DFT results

HSE06 predicts that a (001)-oriented surface of barium vanadium oxide Ba2VO4 (I4/mmm, no. 139) (13.3 Å thin film) (remark: doubtful: this k-mesh is coarse for a metal) has an electron affinity χ of 0.64 eV.